First-principles data

Q: What does HSE06 give for DyPN2 (space group #59) (remark: 4f levels left out)?
A: The calculated least direct gap is 2.93 eV.